The reaction GeH2(g) + H* → GeH3* (insertion in a surface bond) at a surface Si atom on Si(001)-(2×1):H (surface supercell of 2.36 nm²) was studied in transition-state theory on ωB97M-V//r2SCAN+rVV10 (remark: not checked against measurements), where its log10 of the surface reaction rate constant in s⁻¹, starting from the adsorbed state, at 400 °C equals 10.3, its log10 of the surface reaction rate constant in s⁻¹, starting from the adsorbed state, at 600 °C equals 11.1, its log10 of the surface reaction rate constant in s⁻¹, starting from the adsorbed state, at 800 °C equals 11.5 and its log10 of the surface reaction rate constant in s⁻¹, starting from the adsorbed state, at 1000 °C equals 11.9.
Within transition-state theory on ωB97M-V//r2SCAN+rVV10, the reaction O-AlMe2* + H2O + H2O → O-AlMe(OH)* + CH4 + H2O (co-reactant's ligand exchange; following O-H* + AlMe3 → O-AlMe2* + CH4; the grafted Al is bonded to one O and one OH of the surface) on alpha-cristobalite SiO$_2$ (101) surface, single silanol coverage 4.9 /nm² (surface supercell of 1.63 nm²) (remark: r2SCAN+rVV10 missed its lab check on barriers; other bonds change too) is found to have a log10 of the surface reaction rate constant in s⁻¹, starting from the adsorbed state, at 100 °C of 4.0, a log10 of the surface reaction rate constant in s⁻¹, starting from the adsorbed state, at 200 °C of 5.9, a log10 of the surface reaction rate constant in s⁻¹, starting from the adsorbed state, at 300 °C of 7.1 and a log10 of the surface reaction rate constant in s⁻¹, starting from the adsorbed state, at 400 °C of 8.0.